crystal	system	method	remark	¹⁷O quadrupole coupling C_Q (eQV_zz/h) [MHz]	η_Q
In-Ga-O in the amorphous phase (In:Ga at. ratio 1:2)	O atom (bonded to 1 In and 3 Ga; to 1 In and 2 Ga without the defect; 3.33 Å from the defect) at an O vacancy (charge +2; the missing O was bonded to 3 Ga; nearest metals Ga at 1.9 Å, Ga at 2.2 Å, Ga at 2.6 Å, In at 2.8 Å and Ga at 3.1 Å)	r2SCAN meta-GGA	such values missed their lab check; a learned potential made the glass; includes a lasting rearrangement of the glass; the sign means little, as η is near 1	-1.71	0.90